Simulation summary

ZnSnO3 (zinc metastannate) [Amm2] was studied in HSE06, where its formation energy equals -1.35 eV per atom.

Ge2 Ta1 V2 Zr1 [P4mm] was studied in PET-OMAD-S (machine-learned potential), where its formation energy equals -0.59 eV per atom.

Ga2 N1 Ti6 [P-3m1] was studied in PBEsol, where its formation energy equals -0.78 eV per atom.

Ba1 Cu1 Se3 Y1 [Cmcm] was studied in vdW-DF-cx (remark: doubtful: it includes the strain energy of another functional's geometry), where its formation energy equals -1.73 eV per atom.

Within PBEsol, Au1 Ca2 Cu1 P2 [P-6m2] is found to have a formation energy of -0.89 eV per atom.

Within rev-vdW-DF2, Ra2SrHf2O7 [I4/mmm] (remark: doubtful: it includes the strain energy of another functional's geometry) is found to have a formation energy of -3.43 eV per atom.

Cu1 Mg1 P2 Y1 [P3m1] was studied in AM05 (remark: doubtful: it includes the strain energy of another functional's geometry), where its formation energy equals -0.90 eV per atom.

RuP4 [C2221] was studied in SevenNet-0 (machine-learned potential), where its formation energy equals -0.48 eV per atom.

Cu1 In2 La1 Si1 [Imm2] was studied in HSE06, where its formation energy equals -0.35 eV per atom.

Ce1 Os1 Si3 [I4mm] was studied in r2SCAN, where its formation energy equals -0.67 eV per atom.

Within HSE06, Au1 Nb7 [P4/mmm] (remark: doubtful: it includes the strain energy of another functional's geometry) is found to have a formation energy of -0.08 eV per atom.

Al6 Ga2 Mn1 [P-62m] was studied in r2SCAN-L, where its formation energy equals -0.04 eV per atom.

Ge3 Si3 Sn2 [R3m] was studied in SevenNet-0 (machine-learned potential), where its formation energy equals 0.08 eV per atom.

Al1 Ga1 In1 Zr1 [Pmmm] was studied in PET-MAD-S 1.6 (machine-learned potential) (remark: doubtful: it relaxed to a cell whose proportions differ from the given one's by over 8%), where its formation energy equals -0.40 eV per atom.

Y4GaN5 [C2/m] was studied in HSE06, where its formation energy equals -1.38 eV per atom.

Ag1 Au1 Ca2 [P4/mmm] was studied in PBEsol, where its formation energy equals -0.52 eV per atom.

MgHfO3 (magnesium hafnate) [R3c] was studied in HSE06, where its formation energy equals -3.27 eV per atom.

Au1 Ga2 La1 [R-3m] was studied in AM05, where its formation energy equals -0.67 eV per atom.

Within PET-OMat-S (machine-learned potential), Ca1 Pb4 S1 Se4 [I4/m] is found to have a formation energy of -0.85 eV per atom.

Ca4Al3GaAs4O4 [P1] was studied in HSE06, where its formation energy equals -1.77 eV per atom.

Within MACE-MPA-0+D3(BJ) (machine-learned potential), Al1 As2 Ga3 In1 Sb3 [Cm] is found to have a formation energy of -0.15 eV per atom.

Within PBEsol, Ga1 Mg1 Pt2 [I4/mmm] is found to have a formation energy of -0.75 eV per atom.

SrHfSe3 (strontium hafnium selenide) [P-1] was studied in HSE06, where its formation energy equals -1.74 eV per atom.

Sc4Ir2Cu [R-3m] was studied in BEEF-vdW, where its formation energy equals -0.72 eV per atom.

Within rSCAN, Pb2CdSe2Te [P-3m1] is found to have a formation energy of -0.58 eV per atom.

Cl6 Cs2 Hg1 Sn1 [R-3] was studied in PET-OMAD-S (machine-learned potential), where its formation energy equals -1.38 eV per atom.

Within PBEsol, As2 Li2 Mg1 Zn1 [P-4m2] is found to have a formation energy of -0.60 eV per atom.

V2MoSi [Ama2] was studied in SG4, where its formation energy equals -0.57 eV per atom.

CrAl2Ga2 [Fmmm] was studied in PBEsol, where its formation energy equals -0.08 eV per atom.

Within HSE06, Ga3SbNAs3 [Pmm2] is found to have a formation energy of 0.06 eV per atom.

Within PBEsol, Rb3 Sc3 Se5 Te1 [Cm] is found to have a formation energy of -1.54 eV per atom.

Mg2WCu3 [P4/mmm] was studied in SOGGA, where its formation energy equals 0.15 eV per atom.